Simulation summary

- intermetallic HfV5Ga6 (Cmmm, No. 65): r²SCAN mean Bader basin volume (Hf) 14.9 Å³, mean Bader basin volume (V) 12.3 Å³, mean Bader basin volume (Ga) 17.2 Å³
- lithium iron oxide Li2FeO3 (C2/m, No. 12): r2SCAN+U mean Bader basin volume (Li) 2.9 Å³, mean Bader basin volume (Fe) 6.8 Å³, mean Bader basin volume (O) 13.0 Å³